DFT results

α-cristobalite SiO2(101) with 4.9 single silanols per nm², band of the symmetric Hf-O stretch of O bonded to C and Hf (one mode per cell) at the reacting site after the step O-Hf(OMe)3* → O-HfH(OMe)2* + H2C=O (earlier: Hf(OMe)4 monomer binds at O-H and loses OMe as MeOH), 1.6 nm² cell; rev-vdW-DF2 (remark: not checked against measurements; the product may have lower forms; less sure, as it couples to atoms that were held); infrared intensity (per cell, field normal to the surface) 2.4 km/mol
silicon carbide in #216, interstitial H at the core of the 30° Shockley partial dislocation with Si core atoms, Burgers vector 1/6⟨112⟩, line along ⟨110⟩, glide plane (111), core structure: glide set, with its core atoms paired along the line, one defect per 12.3 Å of line; HSE06 on r2SCAN geometries (remark: the same calculation in r2SCAN missed its lab check in Si); binding energy to the dislocation (positive if they attract, Fermi level 0.77 eV above the valence band) 1.42 eV; binding energy to the dislocation (positive if they attract, Fermi level 2.23 eV above the valence band) 0.46 eV
the reaction SiHCl3* → SiHCl2* + Cl* on Si-terminated tetragonal MoSi2(112) precovered with 16.9 Si per nm², 1.24 nm² cell; rev-vdW-DF2 (remark: this method missed its lab check on clean surfaces' barriers; the layer has a lower arrangement that the search missed; the surface itself rearranges; counts from the reactant's rearranged layer; the top may be too high, as its layer is in a higher form than the reactant's); energy of the transition state relative to the gas-phase reactant 0.13 eV; energy of the transition state less that on the clean surface, both relative to the gas -0.04 eV
GaAs(110), clean surface, band of the symmetric Mo-O stretch of O bonded to Ga and Mo (one mode per cell) at the reacting site after the step MoO2Cl2 → MoO2Cl* + Cl*, 1.4 nm² surface cell; PBEsol (remark: the product may have lower forms); harmonic wavenumber 865 cm-1